First-principles data

Task: estimate the DFT-r2SCAN result for MoAlB MAB phase.
Answer: density 6.39 g/cm3, formation energy with respect to competing phases -44 meV atom⁻¹ and N(E_F) 0.22 per eV per atom
Measurements on it find a density of 6.373 g/cm³.